- tetragonal AlTa4P (P4/mcc, No. 124): r²SCAN states at the Fermi level per eV per atom of its element (Ta 5d) 0.59, states at the Fermi level per eV per atom of its element (Al 3p) 0.071, states at the Fermi level per eV per atom of its element (P 3p) 0.047